* CuAg2C3N3S3 [Cm], +3.6% biaxial strain in the (001) plane, other dimensions held: PBEsol static dielectric constant κ 6.2
* rhombohedral KAsF6 [R-3], -1.5% axial strain in the [0001] direction: PBEsol static dielectric constant κ 7.1